First-principles data

SnGeO4 (Pmn21), +2% uniaxial strain along [100] by DFT (PBEsol) -> mh* (harmonic average over directions) 1.448 mₑ, elastic strain energy 3.909 meV per atom, σ (uniaxial, tension positive) 5.910 GPa
BiPd (P63/mmc, No. 194) by SCAN (remark: doubtful: it includes the strain energy of another functional's geometry) -> enthalpy of formation -0.29 eV atom⁻¹
Pb3CdSe2Te2 (R3m, No. 160), strained +1.5% in shear between [11-20] and [1-100] by DFT (PBE) (remark: doubtful) -> effective mass of electrons 0.18 mₑ
Sr2CuO2Br2 (I4/mmm, No. 139), under uniaxial strain of +1.5% in the [001] direction by r²SCAN+D3(BJ) -> avg. transverse strain εT -0.179 %